compound; case; method; remark; result
amorphous Ga-Zn oxide (Ga:Zn = 5:1); "Ga atom (bonded to 4 O; to 5 O without the defect; 2.13 Å from the defect) at an O vacancy with one H 2.4 Å away (charge -1; as H on metal; the missing O was bonded to 2 Ga and 1 Zn; the metals nearest to the vacant site are Ga at 1.5 Å, Zn at 1.7 Å, Ga at 2.1 Å, Ga at 2.6 Å and Ga at 2.9 Å)"; HSE06 on r2SCAN geometries; "such values missed their lab check; a learned potential made the glass; metals trap two of the electrons"; ⁷¹Ga quadrupolar coupling constant C_Q -25.7 MHz
amorphous InGaO_x (In/Ga = 1/5); "Ga atom (bonded to 5 O; 3.67 Å from the defect) at interstitial H (charge -1; as a hydroxyl; nearest metals Ga at 2.4 Å, Ga at 2.6 Å, Ga at 2.7 Å, Ga at 2.7 Å and Ga at 2.8 Å)"; LAK on r2SCAN geometries; "such values missed their lab check; a learned potential made the glass; metals trap two of the electrons, and in HSE06 such forms are almost never as stable as charge +1"; ⁷¹Ga quadrupolar coupling constant C_Q 11.3 MHz
amorphous InGaO_x (In/Ga = 1/1); Ga atom (bonded to 4 O at 1.82 to 1.91 Å) (the 3rd highest in coupling of 3 such), no defects, quench #6; HSE06 on r2SCAN geometries; "such values missed their lab check; a learned potential made the glass"; ⁷¹Ga quadrupolar coupling constant C_Q -12.4 MHz
Ga2O3 with an amorphous structure; "Ga atom (bonded to 4 O; 3.69 Å from the defect) at interstitial H (charge +1; as a hydroxyl; nearest metals Ga at 2.5 Å, Ga at 2.5 Å, Ga at 2.8 Å, Ga at 2.9 Å and Ga at 3.2 Å)"; HSE06 on r2SCAN geometries; "such values missed their lab check; a learned potential made the glass; includes a lasting rearrangement of the glass"; ⁷¹Ga quadrupolar coupling constant C_Q 19.1 MHz
amorphous In-Ga-Zn oxide (In:Ga:Zn = 1:4:1); "Ga atom (bonded to 5 O; 3.34 Å from the defect) at an O vacancy holding one H (charge -1; as H on metal; the missing O was bonded to 1 In and 2 Ga; nearest metals In at 1.8 Å, Ga at 1.8 Å, Ga at 2.4 Å, Ga at 3.2 Å and Ga at 3.3 Å)"; DFT (r2SCAN); "such values missed their lab check; a learned potential made the glass; metals trap two of the electrons, and in HSE06 such forms are almost never as stable as charge +1; the sign means little, as η is near 1"; "⁷¹Ga quadrupolar coupling constant C_Q -4.4 MHz; quadrupole asymmetry parameter η 0.95"
amorphous GaZnO_x (Ga/Zn = 1/1); "Ga atom (bonded to 5 O; 3.49 Å from the defect) at interstitial H (charge -1; as H on metal; nearest metals Ga at 1.6 Å, Zn at 2.1 Å, Ga at 2.9 Å, Zn at 3.0 Å and Zn at 3.3 Å)"; LAK on r2SCAN geometries; "such values missed their lab check; a learned potential made the glass; usually not the lowest form at this charge"; ⁷¹Ga quadrupolar coupling constant C_Q 20.0 MHz
amorphous 2:3:1 indium-gallium-zinc oxide; "Ga atom (bonded to 4 O; 3.69 Å from the defect) at an O vacancy holding one H (charge +1; as H on metal; the missing O was bonded to 2 Ga and 1 Zn; nearest metals Ga at 1.7 Å, Ga at 1.7 Å, Zn at 2.6 Å, Ga at 3.5 Å and Zn at 3.5 Å)"; DFT (r2SCAN); "such values missed their lab check; a learned potential made the glass; includes a lasting rearrangement of the glass"; "⁷¹Ga quadrupolar coupling constant C_Q 10.9 MHz; quadrupole asymmetry parameter η 0.32"
amorphous InGaO_x (In/Ga = 1/2); "Ga atom (bonded to 4 O; 3.68 Å from the defect) at an O vacancy (charge +2; the missing O was bonded to 1 In and 2 Ga; nearest metals Ga at 1.7 Å, Ga at 2.0 Å, In at 2.5 Å, Ga at 3.0 Å and Ga at 3.0 Å)"; LAK on r2SCAN geometries; "such values missed their lab check; a learned potential made the glass"; ⁷¹Ga quadrupolar coupling constant C_Q 16.4 MHz
amorphous GaZnO_x (Ga/Zn = 2/1); "Ga atom (bonded to 4 O; 3.62 Å from the defect) at an O vacancy (charge 0; the missing O was bonded to 2 Ga and 1 Zn; nearest metals Ga at 1.4 Å, Ga at 1.7 Å, Zn at 2.3 Å, Ga at 3.1 Å and Ga at 3.1 Å)"; LAK on r2SCAN geometries; "such values missed their lab check; a learned potential made the glass"; ⁷¹Ga quadrupolar coupling constant C_Q -11.1 MHz